1. MnFeO4 [I4_1md, tetragonal], transition: Curie: r²SCAN+U fit to orders, Monte Carlo Curie temperature from exchange parameters fitted to energies of magnetic configurations 428 K